Compound & Symmetry & Method & Relative energy of the rutile form [meV per atom] \\
\hline
BaI2 & Fm-3m & DFT-r2SCAN & 55 \\
mercury fluoride (HgF$_2$) & No. 225 & DFT-r2SCAN & 50 \\